Calculated properties

At the HSE06 on r2SCAN geometries level, an In atom (neighbours O at 2.11, 2.13, 2.16, 2.17, 2.30 and 2.35 Å; nearest metal Zn at 3.06 Å; 4.73 Å from the defect) at an O vacancy holding one H (charge 0; as H on metal; the missing O was bonded to 2 In and 1 Ga; nearest metals Ga at 1.7 Å, In at 2.3 Å, In at 3.3 Å, Ga at 3.5 Å and Zn at 3.7 Å) in a-InGaZnO4 obtained at a quenching rate of 270 K ps⁻¹ (remark: a learned potential made the glass; this form is never the stable one in HSE06) shows a s-projected atomic spin population (PAW sphere) of 0.002 electrons, a p component of the local spin magnetization in the PAW sphere of 0.001 electrons and a nd↑ − nd↓ in the atom's PAW sphere of 0.000 electrons.
At the PBEsol ΔSCF on r2SCAN+rVV10 geometries level, a C atom (in C10H23MoN3; bonded to 2 H and N) of the adsorbed product of the step O-Mo(NtBu)2(NMe2)* + O → O-Mo(NtBu)2(NMeCH2)* + OH (earlier: Mo(NtBu)2(NMe2)2 binds at O-H and loses NMe2 as HNMe2) on (101) face of alpha-cristobalite SiO2 carrying 4.9 hydroxyls per square nanometre as single silanols (at a coverage of 0.61/nm²) (remark: not checked against measurements; the product may have lower forms; less sure, as electrons probably drifted into a level that the hole pulls down) shows a core-level C 1s binding-energy shift (relative to C bonded to 3 H and N in gaseous Mo(NtBu)2(NMe2)2) of -0.09 eV.
At the RPBE level, (11-21)[1-100] symmetric tilt grain boundary in hcp Ru (remark: not checked against measurements) shows a work of separation of 5.20 J/m^2.
According to DD-RSH-CAM, Cr_{i} in elemental silicon-I (remark: a lower state may be missing; this method missed its lab check) has a most positive thermodynamically stable charge state of 1 e and a lowest charge state that is stable of 0.00 e.
At the ωB97M-V//r2SCAN+rVV10 level, pentakis(dimethylamido)tantalum adsorbed on amorphous HfO2 with 6.7 OH per nm² (1.19 nm² cell) (remark: not checked against measurements; a lower, reacted state exists; one patch of a glass that a learned potential made) shows an adsorption energy for molecular (undissociated) adsorption, negative if favorable of -1.35 eV.